Computed values

We ran HSE06 on the point defect Ge_i^× in SrMgZn2Ge2 [P-3m1] (24-atom cell, chemical potentials of the pure elements) (remark: doubtful: it includes the strain energy of another functional's geometry) and found that its formation enthalpy is 2.7 eV. When Y2TaNbO8 [P2] is calculated with LDA (remark: doubtful: it includes the strain energy of another functional's geometry), the heat of formation is -3.6 eV atom⁻¹. When Hf2ZrTiSe8 [P1] is calculated with HSE06+D3(BJ), the theoretical widest gap in the density of states around EF is 0.414 eV and the theoretical electronic gap between occupied and empty levels is 0.414 eV. When the point defect Ga_In^× in InGaAsSb [P-4m2] (32-atom cell, chemical potentials of the pure elements) is calculated with PET-MAD-S 1.6 (machine-learned potential), the formation enthalpy is 0.0 eV. When Sr3Zn3Ga [P-1] is calculated with PET-MAD-S 1.6 (machine-learned potential), the Hill-averaged shear modulus GH is 14.70 GPa, the Young's modulus (Voigt–Reuss–Hill average) is 38.14 GPa, the νH is 0.298, the longitudinal sound velocity vl (polycrystalline) is 3.356 km/s, the isotropic aggregate VS is 1.801 km/s and the elastic-constant Debye temperature TD is 197.9 K. When a two-dimensional structure of FePd2O6 is calculated with PBEsol, the DOS near EF (about ±0.4 eV) is 0.386 states/eV per atom, the spin polarisation in the vicinity of the Fermi level is -98.68 % and the maximum atom-resolved spin moment is 1.656 μB. When the point defect Cl_Pd^× in K2PdF3Cl [Amm2] (28-atom cell, chemical potentials of the pure elements) is calculated with r2SCAN, the formation enthalpy is 3.2 eV. When Sr2TaNbO7 [Amm2] is calculated with r2SCAN, the crystallographic density Dx is 6.027 g/cm³, the mean nearest-neighbor separation is 2.045 Å, the unit cell dimension a is 5.712 Å, the unit-cell parameter b is 3.966 Å, the c is 27.29 Å and the Ta–neighbour distance averaged over the 6 closest atoms is 2.000 Å.